crystal & system & theory & remark & ²H quadrupole coupling constant C_Q [MHz] & η$_{Q}$ \\
\hline
amorphous InGaZnO4 of low density (5.24 g/cm³) & H atom (neighbours Zn at 1.65 Å (which has 3 O), Ga at 1.96 Å (3 O); nearest O at 2.52 and 2.55 Å) at an O vacancy holding one H (charge -1; as H on metal; the missing O was bonded to 2 Ga and 1 Zn; nearest metals Ga at 1.4 Å, Ga at 1.4 Å, Zn at 1.9 Å, Ga at 3.8 Å and In at 3.8 Å) & LAK on r²SCAN geometries & such values missed their lab check, which had only other elements; a learned potential made the glass; metals trap two of the electrons, and in HSE06 such forms are almost never as stable as charge +1 & 0.042 & 0.57 \\